Computed values

We ran SevenNet-l3i5 (machine-learned potential) on SrPbC4N4S4 in C2, no. 5 and found that its lowest zone-center optical phonon frequency (negative if imaginary) is 27.57 cm^-1.

We ran HSE06 on Ba4CdTe5 in I4/mmm, no. 139 and found that its V/N is 41.0 Å3/atom.

When CuAuAg4 in C2/m, no. 12 is calculated with LDA, the elastic-constant Debye temperature TD is 232.9 K.

We ran r2SCAN on GaBP2 in P3m1 and found that its lowest zone-center optical phonon frequency (negative if imaginary) is 128.1 cm^-1, its average lattice thermal conductivity at 300 K is 54.77 W/(m·K), its lattice thermal conductivity perpendicular to the c axis at 300 K is 56.63 W/(m·K), its lattice thermal conductivity in the c direction at 300 K is 51.06 W/(m·K) and its mean phonon thermal conductivity κph at 300 K, excluding phonon-isotope scattering is 59.03 W/(m·K).

When RbClF in I4/mmm (on the lattice of CsClF) is calculated with HSE06, the computed minimum direct band gap is 4.585 eV.

When V2NAs in P63/mmc, no. 194 is calculated with MS-PBEl, the formation energy is -0.71 eV per atom.

We ran LDA on PtAgCu3 in R3m, no. 160 and found that its near-Fermi-level density of states (DOS, window half-width ≈ 0.2 eV) is 0.329 states/eV per atom.

We ran r2SCAN on BeMgSi2P4 in I-4 and found that its mh* (harmonic average over directions) is 0.401 mₑ.